compound  space group  functional  result
SnTi2ZrC  P4/mmm  r2SCAN  resistivity times mean free path along worst axis 51.6 ×10⁻¹⁶ Ω m²
Gd2OSe2  Pnma  HSE06  computed band gap 2.5 eV